* unsupported (-201) thin film of β-phase (C2/m) Ga2O3 with a thickness of 6 cation layers, indexed on a 12.2 × 3.0 × 5.8 Å cell, 2×1 cell, with 1 H2O taken up on each face per 45 Å² cell: r2SCAN+rVV10 (remark: not checked against measurements) mean bond length in cation layer 1 (counted from the surface, mean of both faces) 1.916 Å, mean bond length in cation layer 2 (counted from the surface, mean of both faces) 1.929 Å, mean bond length in cation layer 3 (counted from the surface, mean of both faces) 1.931 Å
* low-density amorphous InGaZnO4 (5.24 g/cm³), In atom (bonded to 6 O at 2.09 to 2.28 Å), defect-free, quenched sample 6: HSE06 on r2SCAN geometries (remark: such values missed their lab check, which had only other elements; a learned potential made the glass) quadrupole coupling C_Q of ¹¹⁵In -203 MHz
* CaSi in Cmcm, 0.2 at.% excess Ca: RPBE + transition-state theory with r2SCAN vibrations (remark: the same calculation in r2SCAN missed its lab check on diffusion in compounds; a lower path may exist) Arrhenius activation energy at 300 °C of the net-transport (not tracer) diffusivity of whole formula units (along b) 3.41 eV, log10 of the net-transport (not tracer) diffusivity of whole formula units in cm²/s at 100 °C (along b) -44.5, log10 of the net-transport (not tracer) diffusivity of whole formula units in cm²/s at 300 °C (along b) -29.1, log10 of the net-transport (not tracer) diffusivity of whole formula units in cm²/s at 400 °C (along b) -24.6
* Si, substitutional silver dopant (AgSi), charge -1, spin 1, about C3v symmetry, nucleus: Si with 3 Si at 2.32 to 2.35 Å and 1 Ag at 2.46 Å, 2.46 Å from the atom with the most spin, mean of 3 alike: HSE06 (remark: the ground state is unsure) net spin on the atom (in its Voronoi cell) 0.293 electrons, net s spin on the atom (in its PAW sphere) 0.020 electrons, net p spin on the atom (in its PAW sphere) 0.108 electrons, net d spin on the atom (in its PAW sphere) 0.002 electrons
* W5Si3 in I4/mcm, W vacancy, the 4b W site: r2SCAN relaxation volume (192-site supercell) -8.0 Å³, distance from the vacant site to the nearest W atom 2.28 Å
* non-crystalline In-Zn oxide of metal composition In:Zn = 1:1, Zn atom (bonded to 4 O; 3.26 Å from the defect) at an O vacancy (charge +2; the missing O was bonded to 2 In and 1 Zn; nearest metals In at 2.0 Å, In at 2.1 Å, Zn at 2.8 Å, Zn at 3.3 Å and Zn at 3.5 Å): r2SCAN (remark: not checked against measurements; a learned potential made the glass; without the cell's charged background, about 0.2 eV higher per unit of positive charge; with the core hole its sign may differ) initial-state Zn 1s binding-energy shift (relative to its element's mean in the defect-free film) 0.16 eV, initial-state Zn 1s binding-energy shift (relative to the same atom without the defect) 0.11 eV
* AlCl3 adsorbed on the β-Si3N4(0001) surface bearing 6.0 Cl and 6.0 NH groups per nm², coverage 0.67 per nm², intact: RPBE-D3//r2SCAN+rVV10 (remark: not checked against measurements; counts from the monomer, though the vapour can be largely dimers) adsorption energy (negative if bound) -0.38 eV
* CoSi2 in Fm-3m, off-center Ti on the Co site: PBEsol (remark: not checked against measurements) formation energy relative to that of Ti's most stable site (extreme Co-rich limit, where a native defect costs no energy) 2.59 eV, formation energy relative to that of Ti's most stable site (extreme Si-rich limit, where a native defect costs no energy) 1.73 eV, formation energy relative to that of Ti's most stable site (chemical potentials midway between their two extremes) 2.16 eV
* amorphous Al2O3 surface with an OH density of 7.2 nm⁻², reaction [C2H3O2]* + Mo(CO)6 → [C2H3O2]Mo(CO)5* + CO at a full inhibitor layer of acetic acid (bound by AcOH + OH* → C2H3O2* + H2O; 5.4 per nm²), less one molecule per cell,, 1.11 nm² cell: r2SCAN+rVV10 (remark: one patch of a glass that a learned potential made; the reference layer relaxed to a lower form; the slab has a lower form) Bader charge of the reacting O atom at the transition state -1.26 e, Bader charge of the reacting Mo atom at the transition state 1.51 e, Bader charge of the reacting C atom at the transition state 1.12 e
* H-Si(100) (2×1, singly terminated dimer atoms) relative to a-SiO2 at a surface OH coverage of 4.1 nm⁻², initial uptake of SiH3(NSi2H6) with no inhibitor, precursor at 10 Pa: transition-state theory on r2SCAN+rVV10 (no better than guessing on published processes) (remark: this method missed its lab check on sticking probabilities; first steps on ideal surfaces, not a film's selectivity; one patch of a glass that a learned potential made; the slab has a lower form; this approach missed its lab check on selectivity) log10 of the uptake rate on H-terminated Si over that on SiO2 (150 °C) -16.0, log10 of the uptake rate on H-terminated Si over that on SiO2 (250 °C) -12.7, log10 of the uptake rate on H-terminated Si over that on SiO2 (350 °C) -10.4
* Cu2O(100) with 5.6 bridging OH/nm² (model of native copper oxide), reaction O-H* + Ru(tmm)(CO)3 → O-Ru(CO)3(tmm·H)* (Ru(tmm)(CO)3 = tricarbonyl(trimethylenemethane)ruthenium) at a full inhibitor layer of acetic acid (bound by AcOH + OH* → C2H3O2* + H2O; 5.6 per nm²), less one molecule per cell,, 1.43 nm² cell: optB88-vdW//r2SCAN+rVV10 (remark: not checked against measurements; other bonds change too) transition-state energy (relative to the separated reactants) 1.20 eV, activation barrier (from the adsorbed state) 2.06 eV, shift of the transition-state energy by the inhibitor (inhibited less uninhibited surface, each at its best site) 1.03 eV, reaction energy (from the separated reactants to the adsorbed products) 0.73 eV
* the gas-phase dissociative electron attachment e⁻ + AuMe2(PMe3) → AuMe2⁻ + PMe3: ωB97M-V//ωB97X-D3(BJ) (remark: not checked against measurements) thermochemical threshold energy at 0 K -1.60 eV
* non-crystalline In-Zn oxide of metal composition In:Zn = 1:3, O atom (bonded to 3 In; to 4 In without the defect; 2.78 Å from the defect) at an O vacancy (charge +2; the missing O was bonded to 2 In and 2 Zn; nearest metals Zn at 1.8 Å, Zn at 2.4 Å, In at 2.6 Å, Zn at 2.6 Å and In at 2.7 Å): r2SCAN (remark: not checked against measurements; a learned potential made the glass; without the cell's charged background, about 0.2 eV higher per unit of positive charge; with the core hole its sign may differ) initial-state O 1s binding-energy shift (relative to its element's mean in the defect-free film) 0.22 eV, initial-state O 1s binding-energy shift (relative to the same atom without the defect) 0.19 eV
* amorphous phase of In-Ga-Zn-O with 1:4:1 cation stoichiometry, O atom (neighbours Ga at 1.87 Å (which has 4 O), Ga at 1.90 Å (3 O), In at 2.17 Å (6 O); 3.35 Å from the defect) at an O vacancy holding one H (charge 0; as H on metal; the missing O was bonded to 2 Ga and 1 Zn; nearest metals Ga at 1.7 Å, Ga at 2.0 Å, Zn at 2.2 Å, Ga at 3.3 Å and Ga at 3.3 Å): r2SCAN (remark: a learned potential made the glass; it may ionize in a larger cell; this form is never the stable one in HSE06) net s spin on the atom (in its PAW sphere) 0.011 electrons, net p spin on the atom (in its PAW sphere) 0.062 electrons
* amorphous SiO2 with 4.1 OH per nm², reaction O-[C5H13O2Si]* + Ru(EtCp)2 → O-Ru(EtCp)* + [C5H13O2Si]EtCp (Ru(EtCp)2 = bis(ethylcyclopentadienyl)ruthenium) at a full inhibitor layer of trimethoxy(propyl)silane (bound by Si(nPr)(OMe)3 + H* → SiC5H13O2* + CH4O; 2.8 per nm²), 1.45 nm² cell: rev-vdW-DF2//r2SCAN+rVV10 (remark: not checked against measurements; from a constrained structure, not a true saddle; one patch of a glass that a learned potential made; the slab has a lower form) transition-state energy (relative to the separated reactants) 5.08 eV, activation barrier (from the adsorbed state) 5.67 eV
* the reaction Ru(acac)(CO)2* → Ru(CO)2* + acac* on Ru/Si-terminated CsCl-type RuSi(110), acac: acetylacetonate: RPBE//rev-vdW-DF2 (remark: the saddle is mainly another motion than the bond's breaking) activation barrier from the adsorbed reactant 1.36 eV